Within RPBE, V diffusion in bulk hcp Ru (remark: the same calculation in r2SCAN missed its lab check) is found to have a ΔE_sub of V relative to the most stable V state there of 0.00 eV and a substitutional vanadium–ruthenium vacancy pair energy relative to the most stable vanadium state there of 2.64 eV.